Calculated properties

Formula; Symmetry; Functional; Lowest q = 0 optical phonon frequency ν_opt (minus sign if imaginary) [1/cm]
Y6SbTe3S2; C2/m; PET-MAD-S 1.6 (machine-learned potential); 64.62